Compound; Symmetry; Theory; Electron effective mass [m_e]
Hf3ZrNi4Sn4; P-43m; GGA-PBEsol; 0.51
rhombohedral ClCsO3; R3m, #160; MS2; 1.38